Simulation summary

At the r2SCAN level, a slab model of the (110) surface of Mg3PdZn (roughly 9 angstroms thick, using the ordered phase's crystallographic axes) shows a work function of 3.53 eV.
According to r2SCAN+rVV10, Ba2PbRuO6 (space group I4/m) has a density of states within about 0.4 eV of the Fermi level of 0.139 states/eV per atom, a spin polarisation near the Fermi level of 2.43 % and a largest spin moment on one atom of 1.838 μB.
According to HSE06, Hg3Se2Te (010) (space group Cc) (6.7 Å slab) has an electron affinity of 4.17 eV.
According to PBEsol+DMFT, Zr3RuO (space group Cmcm) has a largest lasting moment of a d shell in the paramagnet of 0.054 μB, a largest instantaneous moment of a d shell of 1.509 μB and a mass enhancement of the quasiparticles of 1.035.
According to r2SCAN, a Ru atom occupying a Pb lattice site in rock-salt PbTe (space group Fm-3m) (1/16 substitution) has a lattice constant a of 6.494 Å, a mean distance from the doped site to its 6 nearest neighbours of 2.789 Å and a change in volume per atom of -1.971 %.
At the HSE06 level, SrCu2In5 (001) (space group C2/m) (8.1 Å slab) shows a work function of 4.11 eV.
At the PET-OMat-S+D3(BJ) (machine-learned potential) level, RbKAuAs (space group Ama2) shows a lowest optical phonon at the zone centre (negative if imaginary) of 45.33 cm⁻¹.
At the vdW-DF-cx level, Y2IrPt3Al4 (space group P-4m2) shows a density of states within about 0.4 eV of the Fermi level of 0.548 states/eV per atom.